1. a-InGaZnO (In:Ga:Zn = 5:1:3), Zn atom (bonded to 4 O; 3.26 Å from the defect) at interstitial H (charge +1; as a hydroxyl; nearest metals In at 2.5 Å, In at 2.7 Å, Zn at 2.8 Å, In at 2.9 Å and In at 3.0 Å): r2SCAN (remark: not checked against measurements; a learned potential made the glass; without the cell's charged background, about 0.2 eV higher per unit of positive charge; with the core hole its sign may differ) initial-state chemical shift of the Zn 1s binding energy from its mean in the defect-free film -0.07 eV, Zn 1s BE shift (initial state only, same atom, defective minus pristine) 0.08 eV
2. InGaZnO₄ (amorphous, low density, 5.53 g/cm³), Zn atom (bonded to 4 O; 3.62 Å from the defect) at interstitial H (charge -1; as a hydroxyl; nearest metals Zn at 2.5 Å, Zn at 2.5 Å, Zn at 2.7 Å, Zn at 3.2 Å and Zn at 3.6 Å): r2SCAN (remark: not checked against measurements; a learned potential made the glass; it may ionize in a larger cell; metals trap two of the electrons, and in HSE06 such forms are almost never as stable as charge +1; includes a lasting rearrangement of the glass; without the cell's charged background, about 0.2 eV higher per unit of positive charge; with the core hole its sign may differ) initial-state chemical shift of the Zn 1s binding energy from its mean in the defect-free film 0.32 eV, Zn 1s BE shift (initial state only, same atom, defective minus pristine) 0.06 eV
3. a-InGaZnO (In:Ga:Zn = 1:1:4), Zn atom (bonded to 4 O; 3.52 Å from the defect) at an O vacancy holding one H (charge +1; as H on metal; the missing O was bonded to 4 Zn; nearest metals Zn at 2.1 Å, Zn at 2.3 Å, Zn at 2.4 Å, Zn at 2.6 Å and Zn at 3.3 Å): r2SCAN (remark: not checked against measurements; a learned potential made the glass; includes a lasting rearrangement of the glass; without the cell's charged background, about 0.2 eV higher per unit of positive charge; with the core hole its sign may differ) initial-state chemical shift of the Zn 1s binding energy from its mean in the defect-free film 0.27 eV, Zn 1s BE shift (initial state only, same atom, defective minus pristine) 0.47 eV
4. a-InGaZnO (In:Ga:Zn = 1:3:6), Zn atom (bonded to 3 O; to 4 O without the defect; 1.87 Å from the defect) at an O vacancy (charge 0; the missing O was bonded to 1 In, 1 Ga and 2 Zn; nearest metals Ga at 1.7 Å, Zn at 1.7 Å, Zn at 1.9 Å, In at 2.8 Å and Ga at 3.5 Å): r2SCAN (remark: not checked against measurements; a learned potential made the glass; with the core hole its sign may differ) initial-state chemical shift of the Zn 1s binding energy from its mean in the defect-free film 0.42 eV, Zn 1s BE shift (initial state only, same atom, defective minus pristine) 0.80 eV
5. a-InGaZnO (In:Ga:Zn = 5:1:6), Zn atom (bonded to 4 O; 2.78 Å from the defect) at an O vacancy (charge +2; the missing O was bonded to 1 In, 1 Ga and 2 Zn; nearest metals Zn at 2.0 Å, Ga at 2.1 Å, In at 2.3 Å, Zn at 2.8 Å and Zn at 3.0 Å): r2SCAN (remark: not checked against measurements; a learned potential made the glass; without the cell's charged background, about 0.2 eV higher per unit of positive charge; with the core hole its sign may differ) initial-state chemical shift of the Zn 1s binding energy from its mean in the defect-free film 0.20 eV, Zn 1s BE shift (initial state only, same atom, defective minus pristine) 0.07 eV
6. amorphous In-Zn oxide (In:Zn = 1:3), Zn atom (bonded to 5 O; 3.69 Å from the defect) at an O vacancy (charge 0; the missing O was bonded to 2 In and 2 Zn; nearest metals In at 1.4 Å, Zn at 2.1 Å, In at 2.7 Å, Zn at 3.2 Å and Zn at 3.3 Å): r2SCAN (remark: not checked against measurements; a learned potential made the glass; includes a lasting rearrangement of the glass; with the core hole its sign may differ) initial-state chemical shift of the Zn 1s binding energy from its mean in the defect-free film 0.38 eV, Zn 1s BE shift (initial state only, same atom, defective minus pristine) 0.13 eV
7. amorphous In-Ga-Zn oxide (In:Ga:Zn = 1:3:2), Zn atom (bonded to 4 O; 3.66 Å from the defect) at an O vacancy holding one H (charge +1; as H on metal; the missing O was bonded to 1 In, 1 Ga and 1 Zn; nearest metals Zn at 1.8 Å, In at 2.2 Å, Ga at 2.7 Å, Zn at 3.3 Å and Zn at 3.7 Å): r2SCAN (remark: not checked against measurements; a learned potential made the glass; without the cell's charged background, about 0.2 eV higher per unit of positive charge; with the core hole its sign may differ) initial-state chemical shift of the Zn 1s binding energy from its mean in the defect-free film 0.44 eV, Zn 1s BE shift (initial state only, same atom, defective minus pristine) 0.03 eV
8. amorphous indium-zinc oxide (1:2 In:Zn), Zn atom (bonded to 4 O; 3.28 Å from the defect) at an O vacancy (charge +2; the missing O was bonded to 1 In and 3 Zn; nearest metals In at 2.3 Å, Zn at 2.4 Å, Zn at 2.5 Å, Zn at 2.7 Å and Zn at 3.3 Å): r2SCAN (remark: not checked against measurements; a learned potential made the glass; without the cell's charged background, about 0.2 eV higher per unit of positive charge; with the core hole its sign may differ) initial-state chemical shift of the Zn 1s binding energy from its mean in the defect-free film -0.15 eV, Zn 1s BE shift (initial state only, same atom, defective minus pristine) 0.03 eV
9. a-InGaZnO (In:Ga:Zn = 2:1:1), Zn atom (bonded to 5 O; to 4 O without the defect; 2.56 Å from the defect) at interstitial H (charge -1; as a hydroxyl; nearest metals Zn at 2.5 Å, Zn at 2.6 Å, Ga at 2.7 Å, In at 2.8 Å and Ga at 3.0 Å): r2SCAN (remark: not checked against measurements; a learned potential made the glass; the structure isn't a minimum in HSE06; metals trap two of the electrons, and in HSE06 such forms are almost never as stable as charge +1; includes a lasting rearrangement of the glass; without the cell's charged background, about 0.2 eV higher per unit of positive charge; with the core hole its sign may differ) initial-state chemical shift of the Zn 1s binding energy from its mean in the defect-free film 0.11 eV, Zn 1s BE shift (initial state only, same atom, defective minus pristine) 0.04 eV
10. a-InGaZnO (In:Ga:Zn = 1:1:2), Zn atom (bonded to 4 O; 3.18 Å from the defect) at interstitial H (charge -1; as a hydroxyl; nearest metals Zn at 2.5 Å, In at 2.6 Å, Zn at 2.6 Å, Zn at 2.9 Å and Zn at 3.0 Å): r2SCAN (remark: not checked against measurements; a learned potential made the glass; it may ionize in a larger cell; metals trap two of the electrons, and in HSE06 such forms are almost never as stable as charge +1; includes a lasting rearrangement of the glass; without the cell's charged background, about 0.2 eV higher per unit of positive charge; with the core hole its sign may differ) initial-state chemical shift of the Zn 1s binding energy from its mean in the defect-free film -0.02 eV, Zn 1s BE shift (initial state only, same atom, defective minus pristine) 0.02 eV
11. amorphous gallium-zinc oxide (1:2 Ga:Zn), Zn atom (bonded to 4 O; 3.69 Å from the defect) at an O vacancy holding two H (charge +2; as one H on metal and a hydroxyl; the missing O was bonded to 2 Ga and 1 Zn; nearest metals Ga at 1.8 Å, Ga at 1.9 Å, Zn at 2.3 Å, Zn at 2.7 Å and Zn at 3.6 Å): r2SCAN (remark: not checked against measurements; a learned potential made the glass; without the cell's charged background, about 0.2 eV higher per unit of positive charge; with the core hole its sign may differ) initial-state chemical shift of the Zn 1s binding energy from its mean in the defect-free film 0.20 eV, Zn 1s BE shift (initial state only, same atom, defective minus pristine) 0.02 eV
12. amorphous gallium-zinc oxide (1:1 Ga:Zn), Zn atom (bonded to 4 O; 2.80 Å from the defect) at interstitial H (charge +1; as a hydroxyl; nearest metals Zn at 2.3 Å, Zn at 2.4 Å, Zn at 2.5 Å, Zn at 2.8 Å and Zn at 3.2 Å): r2SCAN (remark: not checked against measurements; a learned potential made the glass; without the cell's charged background, about 0.2 eV higher per unit of positive charge; with the core hole its sign may differ) initial-state chemical shift of the Zn 1s binding energy from its mean in the defect-free film 0.60 eV, Zn 1s BE shift (initial state only, same atom, defective minus pristine) 0.06 eV
13. a-InGaZnO (In:Ga:Zn = 3:1:1), Zn atom (neighbours O at 1.93, 2.08, 2.12 and 2.12 Å; H at 1.78 Å; nearest metal In at 3.08 Å; 1.78 Å from the defect) at an O vacancy holding two H (charge 0; as two H on metals; the missing O was bonded to 2 In and 2 Zn; nearest metals Zn at 1.9 Å, In at 2.2 Å, Zn at 2.5 Å, In at 2.5 Å and Zn at 3.0 Å): r2SCAN (remark: not checked against measurements; a learned potential made the glass; with the core hole its sign may differ) initial-state chemical shift of the Zn 1s binding energy from its mean in the defect-free film 0.68 eV, Zn 1s BE shift (initial state only, same atom, defective minus pristine) 0.54 eV